Computed values

crystal & space group & system & functional & remark & change in the rigid work of separation per Sn atom (from the pure crystal's) [eV] & peak traction (in rigid separation) [GPa] & relative change in the peak traction (from the pure crystal's) [%] \\
\hline
cubic cobalt disilicide & Fm$\bar{3}$m, No. 225 & cleavage through a sheet of Sn on Si sites in the (111) plane, C1 fluorite type, Sn density 2.05 nm⁻² (1/4 planar primitive cells), cell kept neutral, split between atomic planes 1.53 Å apart, Si as the outermost layer on each side & r2SCAN & not checked against measurements & -1.27 & 26.6 & -13.4 \\